{"formula": "Mg4Pt2Ag", "sg": "R-3m", "case": "(0001) surface, 14.2 Å film", "xc": "PET-MAD-S 1.6 (machine-learned potential)", "E_surf [J m-2]": 0.9}
{"formula": "In3Ga2As4Sb", "sg": "R3m", "case": "(11-20) surface, 8.5 Å film", "xc": "DFT-r2SCAN", "electron affinity [eV]": 3.9}